First-principles data

compound  case  method  remark  result
low quartz (silicon(IV) oxide)  Zr dopant on a Si site neighboring an Al dopant on a Si site, net spin 2 μB at charge +1 and 1 μB at charge 0, in a metastable form at charge +1  DD-r2SCAN  the same atoms are lower as another defect; such values missed their lab check  PL band width W(0 K) for electron capture by the +1 state 0.61 eV
vacant O site with NH introduced, near the interface of amorphous Al2O3 on amorphous InGaZnO4  0.2 Å into the amorphous InGaZnO4 from interface 1  HSE  one site in one model; shallow levels aren't counted; the passivant doesn't stay bonded at the defect; the defect moves or rebonds away from this site; includes a wider rearrangement of the stack; a more oxidized form may be more stable  thermodynamically stable charge state with EF at the valence band maximum of amorphous InGaZnO4 6 e
Si(100)-(2×1), with one H on each dimer atom  etch step (*Si)2SiCl2 + Cl2(g) → (*Si)SiCl3 + *SiCl (Cl2 breaking the Si-Si back bond; once the site has reacted with 1 HCl), 1.18 nm² cell  ωB97M-V//r2SCAN+rVV10  not checked against measurements  adsorption energy before reaction (negative if bound) -0.24 eV
pristine anatase TiO2(101)  ligand transfer O* + CCl4 → O-CCl3* + Cl*, which hands Cl to a top Ti atom (originally bonded to 5 O), 1.55 nm² cell  rev-vdW-DF2//r2SCAN+rVV10  not checked against measurements  adsorption energy before reaction (negative if bound) -0.46 eV; reaction energy relative to the separated reactants -1.38 eV